Computed values

[r2SCAN meta-GGA] Sn2GeSiO8 (P2/m): mean Sn–neighbor distance (6 nearest neighbors) = 2.037 Å